Re/6H-SiC(0001) interface; r2SCAN; γ_int 1.88 J/m^2
Cu3AsS4(110)/Mg2GeO4(111) junction; r2SCAN+rVV10 with HSE06 band edges; VBO (film − the substrate) 3.04 eV; CBO (film − the substrate) -1.24 eV
VPd3/InP(110) interface; r2SCAN; γ_int -0.38 J/m^2
NbZn3/AlN(0001) interface; r2SCAN with HSE06 band edges (remark: this method failed its lab check); ΦBn 2.32 eV; ΦBp 3.29 eV
RuAs2(010) with a LuIr2(111) overlayer; r2SCAN+rVV10 (remark: this method failed a lab check: work of separation); separation work 3.10 J/m^2
chlorine interstitial at the ScSi(010)/Si(001) interface, impurity sheet density 1.69×10¹⁴ cm⁻²; r2SCAN (remark: another sort of site lies lower; a lone dopant may differ; an idealized interface; this method failed its lab check); partitioning energy (bulk ScSi minus bulk Si) -1.68 eV
AlGaN (Al content 87.5%)/InAlN (In content 6.25%) interface on AlN(0001); HSE06 + spin-orbit coupling; CBO (second layer − the first layer) -0.218 eV; calculated Eg(first layer) 5.327 eV; calculated Eg(second layer) 4.974 eV
monolayer WS2 on ZrSiS; r2SCAN+rVV10 with HSE06 band edges (remark: this method failed a lab check: a barrier's change between two contacts, against spectra); ΦBn 1.066 eV; ΦBp 1.00 eV